Computed values

| Compound | Symmetry | Case | Functional | Remark | Result |
|---|---|---|---|---|---|
| CuNi3(11-20) surface | R-3m | 4.9 Å film | PBEsol+DMFT | - | largest long-lived d-shell local moment in the paramagnetic state 0.723 μ_B; maximum short-time (τ = 0) d-shell moment 1.034 μ_B; mass enhancement m*/m 3.337 |
| Ta2BaAs2O11 | R-3m | germanium-on-arsenic substitution, 25% Ge | r²SCAN+D3(BJ) | doubtful: the cell's symmetry or starting geometry may have kept it from a lower structure | largest local spin magnetic moment μ_spin 0.376 μ_B |
| CuPd9Zr2 | P4/mmm | neutral copper-on-palladium antisite defect (site 2 of 4), 24-atom cell, from the pure elements | hybrid DFT (HSE06) | doubtful: it includes the strain energy of another functional's geometry | defect formation enthalpy ΔH_f 0.68 eV |
| Ni2HfSi2 | I4/mmm | platinum-on-nickel substitution, 1 in 10 | DFT-PBEsol | - | average DOS within approximately ±0.4 eV of the Fermi level 0.541 states/eV per atom |
| Mg5LaY2 | I4/mmm | neutral La-on-Y antisite, 40-atom cell | rMS-RPBEl | - | average DOS within approximately ±0.4 eV of the Fermi level 0.759 states/eV per atom |
| Pt3S2Se2Te2 | P3m1 | neutral sulfur vacancy defect (site 1 of 2), 36-atom cell | r²SCAN+D3(BJ) | - | average DOS within approximately ±0.4 eV of the Fermi level 0.320 states/eV per atom |
| VTiO4(100) surface | Pmma | 7.6 Å film | DFT (r2SCAN) | - | average nearest-neighbor distance 1.814 Å; distance between the top and bottom atomic planes of the slab 6.326 Å; minimum nearest-neighbour distance 1.648 Å |
| Al4AgIrSc2 | Pm | - | DFT (r2SCAN) | - | volume per atom 17.5 Å^3/atom |
| Te(001) surface | Pm-3m | 16.2 Å film | DFT-PBEsol | - | average DOS within approximately ±0.2 eV of the Fermi level 0.627 states/eV per atom |
| TaLaBa2O6 | R-3 | selenium-on-oxygen substitution, 1 in 18 | DFT (r2SCAN) | - | substitution energy 3.47 eV |
| PtTa | Pmma | neutral tantalum vacancy defect (site 2 of 2), 24-atom cell | r²SCAN+SOC | - | average DOS within approximately ±0.4 eV of the Fermi level 0.575 states/eV per atom |
| Al7Mg2Ba3 | C2/m | - | DFT (r2SCAN) | - | a 10.40 Å; lattice constant b 6.003 Å; c-axis length 10.14 Å |
| TlYSSe | P6_3mc | - | TM | doubtful: it includes the strain energy of another functional's geometry | E_form -1.50 eV atom⁻¹ |
| CuMoO4-III | P-1 | - | DFT-PBEsol | not the ground state; doubtful: the moment doesn't fit the electron count, so bands are partly filled on this k-mesh | average DOS within approximately ±0.4 eV of the Fermi level 0.229 states/eV per atom; spin polarization near E_F -15.21 %; largest local spin magnetic moment μ_spin 0.538 μ_B |
| HfBe2(11-20) surface | P6/mmm | 11.3 Å film | DFT (r2SCAN) | - | work function Φ 4.31 eV |
| TiNi7 | Fm-3m | - | PBEsol+DMFT | - | largest long-lived d-shell local moment in the paramagnetic state 0.263 μ_B; maximum short-time (τ = 0) d-shell moment 1.612 μ_B |
| BiSO | I4/mmm | neutral oxygen vacancy defect, 30-atom cell, from the pure elements | DFT-PBEsol | - | defect formation enthalpy ΔH_f 3.29 eV |
| SrHg2In2 | I4/mmm | (100) surface, 4.6 Å film | DFT-PBEsol | doubtful | average DOS within approximately ±0.2 eV of the Fermi level 0.755 states/eV per atom |
| Mg2Y3Sc | P4/mmm | - | DFT-PBEsol | - | volume per atom 26.9 Å^3/atom |
| NiSc7Br12 | R-3 | neutral bromine vacancy defect (site 1 of 2), 40-atom cell | PBEsol0 | doubtful | calculated maximum bandgap in the neighbourhood of the Fermi energy 1.410 eV; calculated HOMO-LUMO energy gap ΔE_HL 1.410 eV |
| Fe2P2O7 | C2/m | neutral oxygen vacancy defect (site 3 of 3), 33-atom cell, from the pure elements | DFT (r2SCAN) | doubtful: the cells may be in different spin or electronic states, so their differences needn't come from the stated change | defect formation enthalpy ΔH_f 3.70 eV |
| PtPdTeSe3 | Pc | (010) surface, 18.0 Å film | HSE12s | - | work function Φ 4.83 eV |
| Ru4Nb3Ta | I4/mmm | - | DFT (r2SCAN) | - | average DOS within approximately ±0.4 eV of the Fermi level 1.035 states/eV per atom |
| SnTiSrBaO6 | F-43m | - | hybrid DFT (HSE06) | - | calculated energy gap 4.67 eV |
| ScCa2SbO6 | P2_1/c | - | r²SCAN+D3(BJ)-ATM | - | calculated energy gap 4.65 eV |
| Eu2O2S | P-3m1 | (11-20) surface, 5.8 Å film | hybrid DFT (HSE06) | - | valence band maximum below the vacuum level 4.65 eV |
| Nb16Hf2C15 | P1 | close pair | HSE12 | doubtful: it includes the strain energy of another functional's geometry | pair binding energy (negative = bound) 0.144 eV |
| Zr2S3 | P-31c | neutral zirconium vacancy defect (site 3 of 3), 40-atom cell | DFT (r2SCAN) | - | average DOS within approximately ±0.4 eV of the Fermi level 0.384 states/eV per atom |
| Gd2Te3(100) surface | Pnma | 17.9 Å film | DFT-PBEsol | - | surface formation energy 0.56 J/m^2 |
| B2AsP | P-4m2 | neutral arsenic-on-boron antisite defect, 32-atom cell, from the pure elements | DFT (r2SCAN) | - | defect formation enthalpy ΔH_f 4.46 eV |
| NbTi2HfN4 | P4mm | boron-on-nitrogen substitution (next to 1 Hf, 4 Nb and 1 Ti), 1 in 16 | hybrid DFT (HSE06) | - | average DOS within approximately ±0.4 eV of the Fermi level 0.310 states/eV per atom |
| Al6N4AsP | Cm | - | MACE-MPA-0 (machine-learned potential) | - | volume per atom 13.5 Å^3/atom |